First-principles data

Q: What does RPBE//rev-vdW-DF2 give for CHC(C)C adsorbed on Ru(10-15) (remark: the same calculation in rev-vdW-DF2 missed its lab check)?
A: The E<sub>form</sub> using CH<sub>4</sub> gas and H<sub>2</sub> gas as references is 6.56 eV.

Q: What does DD-PBE0 give for interstitial N<sub>2</sub> in a-InGaZnO<sub>4</sub> (mean over positions adjacent to cavities, electron chemical potential at the CBM, measured from N<sub>2</sub> gas) (remark: a learned potential made the glass; not checked against measurements; without dispersion)?
A: The formation energy at charge 0 is 1.18 eV.

Q: What does rev-vdW-DF2 give for Ti(NH)Cl on the N/Ti-terminated (100) surface of TiN (remark: this method missed its lab check)?
A: The ΔE<sub>form</sub> (ref. Ti(s), HCl(g), NH<sub>3</sub>(g), H<sub>2</sub>(g)) is -2.45 eV.

Task: estimate the optB88-vdW//rev-vdW-DF2 result for Al(Me-amd)I adsorbed on Al/Sc-terminated Al3Sc(111) (Me-amd: N,N'-dimethylacetamidinate) (remark: the same calculation in rev-vdW-DF2 missed its lab check).
Answer: E<sub>f</sub> [Al(s)/CH<sub>4</sub>(g)/NH<sub>3</sub>(g)/HI(g)/H<sub>2</sub>(g) references] 0.56 eV

Q: What does DD-PBE0 give for a-InGaZnO (In:Ga:Zn = 2:1:3) with one O atom replaced by F (on a fourfold O site with Zn (1.94, 1.97 Å) and In (2.12, 2.27 Å) neighbors in the pristine host, Fermi energy at the conduction band edge, with respect to ½F<sub>2</sub> and ½O<sub>2</sub>) (remark: a learned potential made the glass; not checked against measurements; one site in one model)?
A: The formation energy at charge +1 is -0.60 eV.

Q: What does HISS give for interstitial H atom in the vicinity of the a-Al<sub>2</sub>O<sub>3</sub>/a-In<sub>3</sub>GaZn<sub>2</sub>O<sub>8</sub> interface (2.5 Å into the amorphous In3GaZn2O8 from interface 1, bonded to 1 O at charge +1, bonded to 1 O at charge -1, Fermi level at the VBM of amorphous In3GaZn2O8, against H2 molecules) (remark: one site in one model; the H stays a proton, with its electrons on the stack's own atoms; not checked against measurements)?
A: The formation energy of the defect with charge q = -1 is 3.37 eV.

Task: estimate the optB88-vdW//rev-vdW-DF2 result for CH* on Si-terminated CoSi<sub>2</sub>(111) precovered with 13.5 Si*/nm² (simulation cell of 1.12 nm² in the surface plane) (remark: the same calculation in rev-vdW-DF2 missed its lab check on clean surfaces).
Answer: E<sub>form</sub> using CH<sub>4</sub> gas and H<sub>2</sub> gas as references 0.86 eV and E<sub>ads</sub> − E<sub>ads</sub>(clean surface), positive if weaker -1.09 eV

Q: What does HISS give for O-vacancy defect near the interface of an amorphous ZrO<sub>2</sub> film on amorphous Al<sub>2</sub>O<sub>3</sub> (2.0 Å deep in a-Al<sub>2</sub>O<sub>3</sub> from interface 2, bonded to 3 Al and 1 Zr, for E<sub>F</sub> at the valence band edge of a-ZrO<sub>2</sub> and O<sub>2</sub> molecules as the reservoir) (remark: one site in one model; not checked against measurements)?
A: The formation energy of the defect with charge q = 0 is 6.46 eV.